| crystal | system | functional | remark | induced OOP polarization at 1 MV/cm (dielectrically softer sense) [μC cm⁻²] | stored energy density at an out-of-plane field of 1 MV/cm in the softer direction [J/cm³] |
|---|---|---|---|---|---|
| perovskite SrTiO3 with 4 Ca for Sr in 8 formula units | one quasi-random cell, (110) film clamped to the lattice of SrRuO3, space group P1, pseudocubic axes a ≤ b, single domain at 0 K and fixed strain | r²SCAN+rVV10 with PBEsol's Born charges and ε∞ | this method missed its lab check; the perovskite cell's tilts and polarity may come from its cation order; functionals give different space groups; for one orientation of the dopants; the cell is polar, so this may be a frozen ferroelectric's response; r2SCAN+rVV10 missed a lab check of how strain shifts anatase's soft mode; omits the quantum motion that keeps real SrTiO3 non-polar | 12.88 | 6.17 |
| rutile TiO2 with 1 Mg for Ti and 1 O vacancy in 8 formula units | lowest arrangement found, (001) film at +2% biaxial strain, space group Cm, the ideal rutile cell's axes a ≤ b, single domain at 0 K and fixed strain | r²SCAN+rVV10 with PBEsol's Born charges and ε∞ | this method missed its lab check; functionals disagree on whether it's polar; the cell is polar, so this may be a frozen ferroelectric's response; r2SCAN+rVV10 missed a lab check of how strain shifts anatase's soft mode; undoped rutile TiO2 comes out much too soft | 10.92 | 5.42 |
| perovskite SrTiO3 with 1 La for Sr and 1 Al for Ti in 4 formula units | lowest arrangement found, (111) film at -2% biaxial strain, space group P1, pseudocubic axes a ≤ b ≤ c, single domain at 0 K and fixed strain | LDA | the same calculation in r2SCAN+rVV10 missed its lab check; for one orientation of the dopants; the cell is polar, so this may be a frozen ferroelectric's response; r2SCAN+rVV10 missed a lab check of how strain shifts anatase's soft mode; omits the quantum motion that keeps real SrTiO3 non-polar | 5.72 | 2.87 |
| rutile TiO2 with 2 Ga for Ti and 1 O vacancy in 8 formula units | lowest arrangement found, (101) film clamped to the lattice of MoO2, space group P1, the ideal rutile cell's axes, single domain at 0 K and fixed strain | LDA | the same calculation in r2SCAN+rVV10 missed its lab check; for one orientation of the dopants; r2SCAN+rVV10 missed a lab check of how strain shifts anatase's soft mode; undoped rutile TiO2 comes out much too soft | 4.58 | 2.31 |
| Hf-substituted perovskite SrTiO₃ (1 Hf on Ti sites per 4 formula units) | (001) film clamped to the lattice of LaNiO3, space group P4, pseudocubic axes a ≤ b, single domain at 0 K and fixed strain | r²SCAN+rVV10 with PBEsol's Born charges and ε∞ | this method missed its lab check; for one orientation of the dopants; the cell is polar, so this may be a frozen ferroelectric's response; r2SCAN+rVV10 missed a lab check of how strain shifts anatase's soft mode; omits the quantum motion that keeps real SrTiO3 non-polar | 3.59 | 1.85 |
| rock-salt MgO supercell with 1 of its 16 Mg atoms replaced by Be | (111) film at -2% biaxial strain, space group Cm, pseudocubic axes a ≤ b ≤ c, single domain at 0 K and fixed strain | LDA | not checked against measurements; r2SCAN+rVV10 missed a lab check of how strain shifts anatase's soft mode; r2SCAN+rVV10 misses the rise in permittivity seen in real (Be,Mg)O films | 0.83 | 0.41 |
| Al-substituted rutile TiO₂ (8-f.u. supercell, 2 Al_Ti, 1 oxygen vacancy) | lowest arrangement found, (101) film strained 50% of the way to the lattice of SnO2, space group P1, the ideal rutile cell's axes, single domain at 0 K and fixed strain | r²SCAN+rVV10 with PBEsol's Born charges and ε∞ | this method missed its lab check; the cell is polar, so this may be a frozen ferroelectric's response; r2SCAN+rVV10 missed a lab check of how strain shifts anatase's soft mode; undoped rutile TiO2 comes out much too soft | 5.81 | 2.89 |
| PbTiO₃ crystallized in a perovskite lattice | (001) film at -2% biaxial strain, space group P4mm, pseudocubic axes a ≤ b, single domain at 0 K and fixed strain | r²SCAN+rVV10 with PBEsol's Born charges and ε∞ | this method missed its lab check; the cell is polar, so this may be a frozen ferroelectric's response; r2SCAN+rVV10 missed a lab check of how strain shifts anatase's soft mode | 2.29 | 1.18 |
| SrTiO₃ (perovskite, 4 f.u. cell, 1 La in place of Sr, 1 Al in place of Ti) | lowest arrangement found, (001) film clamped to the lattice of SrMoO3, space group P1, pseudocubic axes a ≤ b, single domain at 0 K and fixed strain | PBEsol | the same calculation in r2SCAN+rVV10 missed its lab check; for one orientation of the dopants; the cell is polar, so this may be a frozen ferroelectric's response; r2SCAN+rVV10 missed a lab check of how strain shifts anatase's soft mode; omits the quantum motion that keeps real SrTiO3 non-polar | 4.64 | 2.33 |
| Sn-alloyed anatase TiO₂ with 1 Sn on the Ti sublattice per 8 formula units | (101) film at +2% biaxial strain, space group Cm, the ideal anatase cell's axes, single domain at 0 K and fixed strain | LDA | the same calculation in r2SCAN+rVV10 missed its lab check; r2SCAN+rVV10 missed a lab check of how strain shifts anatase's soft mode | 3.30 | 1.64 |
| La-substituted rutile TiO₂ (8-f.u. supercell, 2 La_Ti, 1 oxygen vacancy) | lowest arrangement found, (001) film at 0% biaxial strain, space group P1, the ideal rutile cell's axes a ≤ b, single domain at 0 K and fixed strain | LDA | the same calculation in r2SCAN+rVV10 missed its lab check; the rutile cell is partly reconstructed; r2SCAN+rVV10 missed a lab check of how strain shifts anatase's soft mode; undoped rutile TiO2 comes out much too soft | 2.13 | 1.07 |
| Ba-substituted perovskite SrTiO₃ (3 Ba on Sr sites per 4 formula units) | lowest arrangement found, (111) film clamped to the lattice of SrRuO3, space group Pm, pseudocubic axes a ≤ b ≤ c, single domain at 0 K and fixed strain | PBEsol | the same calculation in r2SCAN+rVV10 missed its lab check; for one orientation of the dopants; seems to include a switch that may be irreversible; the cell is polar, so this may be a frozen ferroelectric's response; r2SCAN+rVV10 missed a lab check of how strain shifts anatase's soft mode; omits the quantum motion that keeps real SrTiO3 non-polar | 61.53 | 2.27 |
| rutile TiO2 with 2 Al for Ti and 1 O vacancy in 16 formula units | lowest arrangement found, (101) film at +2% biaxial strain, space group P1, the ideal rutile cell's axes, single domain at 0 K and fixed strain | r²SCAN+rVV10 with PBEsol's Born charges and ε∞ | this method missed its lab check; the rutile cell can't hold a distortion that may lower it; for one orientation of the dopants; seems to include a switch that may be irreversible; the cell is polar, so this may be a frozen ferroelectric's response; r2SCAN+rVV10 missed a lab check of how strain shifts anatase's soft mode; undoped rutile TiO2 comes out much too soft | 27.10 | 5.89 |
| Hf-substituted perovskite SrTiO₃ (1 Hf on Ti sites per 4 formula units) | (001) film at -3% biaxial strain, space group P4, pseudocubic axes a ≤ b, single domain at 0 K and fixed strain | PBEsol | the same calculation in r2SCAN+rVV10 missed its lab check; for one orientation of the dopants; the cell is polar, so this may be a frozen ferroelectric's response; r2SCAN+rVV10 missed a lab check of how strain shifts anatase's soft mode; omits the quantum motion that keeps real SrTiO3 non-polar | 3.69 | 1.86 |
| Al-substituted rutile TiO₂ (8-f.u. supercell, 2 Al_Ti, 1 oxygen vacancy) | lowest arrangement found, (100) film at +2% biaxial strain, space group P1, the ideal rutile cell's axes, single domain at 0 K and fixed strain | r²SCAN+rVV10 with PBEsol's Born charges and ε∞ | this method missed its lab check; r2SCAN+rVV10 missed a lab check of how strain shifts anatase's soft mode; undoped rutile TiO2 comes out much too soft | 2.43 | 1.22 |
| rutile cell of 8 TiO₂ formula units in which germanium replaces 1 of the titanium atoms | (110) film clamped to the lattice of SnO2, space group P1, the ideal rutile cell's axes a ≤ b, single domain at 0 K and fixed strain | r²SCAN+rVV10 with PBEsol's Born charges and ε∞ | this method missed its lab check; for one orientation of the dopants; the cell is polar, so this may be a frozen ferroelectric's response; r2SCAN+rVV10 missed a lab check of how strain shifts anatase's soft mode; undoped rutile TiO2 comes out much too soft | 6.39 | 3.30 |